{"formula": "Ti2NbCo4Ge4", "sg": "Immm", "case": "-0.75% biaxial strain in the (010) plane", "xc": "DFT-r2SCAN", "lattice parameter a [Å]": 3.662, "lattice constant b [Å]": 6.539, "lattice constant c [Å]": 12.31, "crystal density [g cm⁻³]": 8.053, "average nearest-neighbor distance [Å]": 2.390, "distance from titanium to the closest atom in its first coordination shell [Å]": 2.654}